Simulation summary

compound, space group, theory, result
Sc6RhIn5, Cmmm, r²SCAN, mean atoms-in-molecules (AIM) charge on Sc 1.40 e; mean atoms-in-molecules (AIM) charge on Rh -2.09 e; mean atoms-in-molecules (AIM) charge on In -1.27 e
Lu2ReC2, Pnma, r²SCAN, mean atoms-in-molecules (AIM) charge on Lu 1.71 e; mean atoms-in-molecules (AIM) charge on Re 0.05 e; mean atoms-in-molecules (AIM) charge on C -1.73 e
La4Cu5As8, Amm2, r²SCAN, mean atoms-in-molecules (AIM) charge on La 1.60 e; mean atoms-in-molecules (AIM) charge on Cu 0.10 e; mean atoms-in-molecules (AIM) charge on As -0.86 e
ordered Ba0.8Ca0.2S, R-3m, r2SCAN+rVV10, mean atoms-in-molecules (AIM) charge on Ba 1.45 e; mean atoms-in-molecules (AIM) charge on Ca 1.55 e; mean atoms-in-molecules (AIM) charge on S -1.47 e
BaNi6B4, P-3m1, r²SCAN, mean atoms-in-molecules (AIM) charge on Ba 1.28 e; mean atoms-in-molecules (AIM) charge on Ni 0.01 e; mean atoms-in-molecules (AIM) charge on B -0.33 e
Ti9Zn2Al, P4/mmm, r²SCAN, mean atoms-in-molecules (AIM) charge on Ti 0.51 e; mean atoms-in-molecules (AIM) charge on Zn -1.59 e; mean atoms-in-molecules (AIM) charge on Al -1.40 e
V12As7, P-6, r²SCAN, mean atoms-in-molecules (AIM) charge on V 0.85 e; mean atoms-in-molecules (AIM) charge on As -1.46 e
PdZr6N4, Cmcm, r²SCAN, mean atoms-in-molecules (AIM) charge on Pd -2.19 e; mean atoms-in-molecules (AIM) charge on Zr 1.68 e; mean atoms-in-molecules (AIM) charge on N -1.97 e
Ag3Au3Sn2, C2/m, r²SCAN, mean atoms-in-molecules (AIM) charge on Ag 0.03 e; mean atoms-in-molecules (AIM) charge on Au -0.44 e; mean atoms-in-molecules (AIM) charge on Sn 0.61 e
LiTl2SrI5, Cmc21, r2SCAN+rVV10, mean atoms-in-molecules (AIM) charge on Li 0.89 e; mean atoms-in-molecules (AIM) charge on Tl 0.63 e; mean atoms-in-molecules (AIM) charge on Sr 1.53 e; mean atoms-in-molecules (AIM) charge on I -0.74 e
Tl2RaO2, R-3m, r2SCAN+rVV10, mean atoms-in-molecules (AIM) charge on Tl 0.55 e; mean atoms-in-molecules (AIM) charge on Ra 1.53 e; mean atoms-in-molecules (AIM) charge on O -1.31 e
Pd8Au2In, C2/m, r²SCAN, mean atoms-in-molecules (AIM) charge on Pd -0.08 e; mean atoms-in-molecules (AIM) charge on Au -0.14 e; mean atoms-in-molecules (AIM) charge on In 0.89 e